{"formula": "Zr₂Pd₂Ag", "sg": "No. 127", "xc": "DFT-r2SCAN", "formation enthalpy [eV atom⁻¹]": -0.51}
{"formula": "Mn2Co2Ir2AlSi", "sg": "P-4m2", "xc": "DFT-r2SCAN", "formation enthalpy [eV atom⁻¹]": -0.59}
{"formula": "Nb₂Mn₁₂P₇", "sg": "No. 174", "xc": "DFT-r2SCAN", "formation enthalpy [eV atom⁻¹]": -0.60}
{"formula": "RbNa₂H₃", "sg": "No. 71", "xc": "DFT-r2SCAN", "formation enthalpy [eV atom⁻¹]": -0.26}
{"formula": "TiWAs₄", "sg": "No. 8", "xc": "DFT-r2SCAN", "formation enthalpy [eV atom⁻¹]": -0.43}
{"formula": "Co₄Zn", "sg": "No. 87", "xc": "DFT-r2SCAN", "formation enthalpy [eV atom⁻¹]": 0.04}
{"formula": "ScNi₂In₂", "sg": "No. 129", "xc": "DFT-r2SCAN", "formation enthalpy [eV atom⁻¹]": -0.18}
{"formula": "Ba₂PdAu₃Sn₄", "sg": "No. 115", "xc": "DFT-r2SCAN", "formation enthalpy [eV atom⁻¹]": -0.67}